Task: estimate the HSE06 hybrid DFT result for tetragonal Pt₈Ni in No. 139.
Answer: net magnetization 0.46 Bohr magnetons per atom

Q: What does DFT-LDA give for NpB2Si in R-3m?
A: The net magnetization is 0.83 Bohr magnetons per atom.

Task: estimate the HSE06 hybrid DFT result for monoclinic FeNi₂Se₄ in No. 12 (up-up-down magnetic order).
Answer: net magnetization 0.03 Bohr magnetons per atom

Task: estimate the PBE+U result for triclinic LiAg₂NiO₃ in No. 1.
Answer: net magnetization 0.14 Bohr magnetons per atom

Task: estimate the rev-vdW-DF2 result for hexagonal VReSe₂Te₂ in No. 187 (same cell size and shape as MoReSe₂Te₂).
Answer: net magnetization 0.14 Bohr magnetons per atom

Q: What does BEEF-vdW give for Ta2Mn4GeSi in P4/mmm?
A: The net magnetization is 0.17 Bohr magnetons per atom.

Q: What does SOGGA give for TiAu2 in I4/mmm (-1.5% biaxial strain in the (110) plane)?
A: The net magnetization is 0.07 Bohr magnetons per atom.

Q: What does TASK give for tetragonal FeBiO₄ in No. 88 (under 6 GPa pressure)?
A: The net magnetization is 0.52 Bohr magnetons per atom.